First-principles data

compound & space group & case & method & remark & result \\
\hline
2H-NbS2 & P63/mmc & sheet, 4 layers & rSCAN & - & electron work function 6.3 eV \\
(110)-oriented Hf$_{6}$Al$_{2}$CN surface & C2/m, no. 12 & thickness t = 9.5 Å & revPBE & doubtful: it includes the strain energy of another functional's geometry & surface energy per unit area 2.3 J/m^2 \\
MgCdSSe & P3m1 & (11-20) surface, 8.3 Å film & DFT (PBE) & doubtful: it includes the strain energy of another functional's geometry & surface energy per unit area 0.4 J/m^2 \\
ordered In$_{0.4}$Ga$_{0.6}$N & C2, no. 5 & neutral V$_\text{N}$ (site 1 of 3), 30-atom supercell, elemental reference states & DFT (PBE) & doubtful: it includes the strain energy of another functional's geometry & formation energy E$_{f}$ 2.6 eV \\